Crystal; Case; Theory; Remark; Common logarithm of the fraction of sites occupied by the intact molecule at equilibrium at 250 °C, disregarding reactions
amorphous Si3N4 with surface densities of 4.3 NH2 and 4.3 NH per nm²; hydridodimethylaluminium adsorbed, supercell area 1.16 nm², p_gas = 10 Pa; transition-state theory on HSE06-D3(BJ)//r2SCAN+rVV10; "not checked against measurements; one patch of a glass that a learned potential made; the slab has a lower form"; 0.0
amorphous SiO2 with 4.1 OH/nm²; "isopropoxodimethylaluminium adsorbed on a full inhibitor layer of (dimethylamino)trimethylsilane (bound by SiMe3(NMe2) + H* → SiC3H9* + C2H7N; 2.8 per nm²), less one molecule per cell,, supercell area 1.45 nm², p_gas = 10 Pa"; transition-state theory on optB88-vdW//r2SCAN+rVV10; "not checked against measurements; one patch of a glass that a learned potential made; the slab has a lower form; with estimated vibrations"; -4.4
clean (110) facet of W; "tetrakis(dimethylamido)hafnium adsorbed on a full inhibitor layer of butylamine (bound by BuNH2 → C4H10N* + ½ H2; 6.1 per nm²), supercell area 1.48 nm², p_gas = 10 Pa"; transition-state theory on r2SCAN+rVV10; "not checked against measurements; with estimated vibrations"; -10.3
clean (0001) facet of Ru; "tricarbonyl(trimethylenemethane)ruthenium adsorbed on a full inhibitor layer of 1-hexyne (bound by BuCCH → C6H9* + ½ H2; 6.3 per nm²), supercell area 1.57 nm², p_gas = 10 Pa"; transition-state theory on optB88-vdW//r2SCAN+rVV10; "not checked against measurements; with estimated vibrations"; -9.7